Simulation summary

- lithium cobalt manganese oxide LiCoMn3O8 [P2_13, #198]: r2SCAN+U maximum magnetic moment on an individual atom 2.66 μB, net magnetization 0.80 T, energetic preference for ferromagnetism over the lowest-lying alternative ordering 3 meV per magnetic atom
- Ni2Mn3O8 [P43212]: DFT (r2SCAN) maximum magnetic moment on an individual atom 2.43 μB, net magnetization 0.00 T, energetic preference for ferromagnetism over the lowest-lying alternative ordering -58 meV per magnetic atom
- CrNbO5 [C2]: r2SCAN+U+rVV10 maximum magnetic moment on an individual atom 2.43 μB, net magnetization 0.00 T, energetic preference for ferromagnetism over the lowest-lying alternative ordering -1 meV per magnetic atom
- barium molybdenum nitride Ba2MoN2 [P-1, #2]: r2SCAN+rVV10 maximum magnetic moment on an individual atom 0.07 μB, net magnetization 0.00 T, unsigned degree of spin polarisation at E_F 0.00 %, energetic preference for ferromagnetism over the lowest-lying alternative ordering -65 meV per magnetic atom
- scandium zirconium nitride Sc3ZrN [P2_1/m, #11]: DFT (r2SCAN) (remark: the magnetic order is undecided) maximum magnetic moment on an individual atom 0.24 μB, net magnetization 0.00 T, unsigned degree of spin polarisation at E_F 0.00 %, energetic preference for ferromagnetism over the lowest-lying alternative ordering -3 meV per magnetic atom
- strontium nickel oxide SrNi3O6 [C2/m, #12]: r2SCAN+U maximum magnetic moment on an individual atom 0.94 μB, net magnetization 0.00 T, energetic preference for ferromagnetism over the lowest-lying alternative ordering -4 meV per magnetic atom
- copper cobalt oxide Cu3Co4O7 [R3m, #160]: hybrid DFT (HSE06) maximum magnetic moment on an individual atom 2.33 μB, net magnetization 0.00 T, energetic preference for ferromagnetism over the lowest-lying alternative ordering -117 meV per magnetic atom
- titanium tantalum oxide Ti2TaO6 [P-42_1m, #113]: r2SCAN+U maximum magnetic moment on an individual atom 0.66 μB, net magnetization 0.12 T, energetic preference for ferromagnetism over the lowest-lying alternative ordering 79 meV per magnetic atom